wurtzite GaN (P6$_3$mc), Ag incorporated on the Ga sublattice, total magnetic moment 1 μB for q = -1 and 0 μB for q = -2, metastable configuration at q = -1 by DD-r2SCAN (remark: such values missed their lab check) -> emission linewidth at 0 K for electron capture by the -1 charge state 0.40 eV, 0 K emission peak width (FWHM) for capture of a VBM hole by the -2 charge state 0.38 eV
monoclinic HfO2 (P21/c), Se on O's site, on the O site with 3 Hf neighbours at a mean 2.08 Å, net spin 0 μB at charge 0 and 1 μB at charge -1 by HSE06 hybrid DFT (remark: the host also self-traps holes; such values missed their lab check) -> 0 K emission peak width (FWHM) for capture of a VBM hole by the -1 charge state 0.50 eV
α-quartz SiO2 (P3221), interstitial Pt, net spin 1 μB at charge -1 and 0 μB at charge -2, in a metastable form at charge -2 by DD-r2SCAN (remark: one charge is never the lowest (negative U); such values missed their lab check) -> 0 K emission peak width (FWHM) for capture of a VBM hole by the -2 charge state 0.54 eV
beta-Si$_3$N$_4$ (P6$_3$/m), Re incorporated on the Si sublattice, total magnetic moment 1 μB for q = -4 and 2 μB for q = -5, metastable configuration at q = -5 by DD-r2SCAN (remark: one charge is never the lowest (negative U); an unsure charge correction; such values missed their lab check) -> 0 K emission peak width (FWHM) for capture of a VBM hole by the -5 charge state 0.47 eV
4H-SiC, Be incorporated on the C sublattice, at a cubic (k) C lattice site, total spin moment 3 μB in the +1 charge state and 2 μB in the 0 charge state by HSE06 hybrid DFT (remark: one charge is never the lowest (negative U); the same atoms are lower as another defect; the spin is unsure; such values missed their lab check) -> emission linewidth at 0 K for electron capture by the +1 charge state 0.39 eV, 0 K emission peak width (FWHM) for capture of a VBM hole by the 0 charge state 0.40 eV